| Formula | Space group | System | Functional | Result |
|---|---|---|---|---|
| LuInI6 | C2, monoclinic | atomically thin sheet, 1 layer | HSE06+D3 | computed direct band gap 2.777 eV; reciprocal of the direction-averaged inverse hole effective mass 0.666 mₑ |
| tetragonal BaO2 | I4/mmm | - | HSE06 | computed direct band gap 3.803 eV |